Simulation summary

With r²SCAN, we obtain for wolframite-type NbScO4 in P2/c, No. 13 a formation energy per atom of -3.41 eV per atom.

With PBEsol+D3, we obtain for Cu6InSn in P-6m2 (1 + 1 superlattice) (remark: doubtful: it includes the strain energy of another functional's geometry) a formation energy per atom of -0.03 eV per atom.

Calculations on ordered ZrNbAl0.5Ga0.5 in P4mm, No. 99 (1 + 1 superlattice) with GGA-PBEsol yield a formation energy per atom of -0.37 eV per atom.

Calculations on Cu2GeTeSe2 in Cmc2_1, No. 36 with PBEsol+D3(BJ) (remark: doubtful: it includes the strain energy of another functional's geometry) yield a formation energy per atom of -0.08 eV per atom.

With r²SCAN, we obtain for GaAuHf in F-43m, No. 216 a formation energy per atom of -0.59 eV per atom.

Calculations on ordered RuCoCuAl0.5Ga0.5 in P4mm, No. 99 (1 + 1 superlattice) with vdW-DF-cx (remark: doubtful: it includes the strain energy of another functional's geometry) yield a formation energy per atom of 0.01 eV per atom.

With AM05, we obtain for Ge3SSeTe in Imm2, No. 44 (remark: doubtful: it includes the strain energy of another functional's geometry) a formation energy per atom of -0.13 eV per atom.

With DFT-LDA, we obtain for CdSbP in R3m, No. 160 a formation energy per atom of 0.19 eV per atom.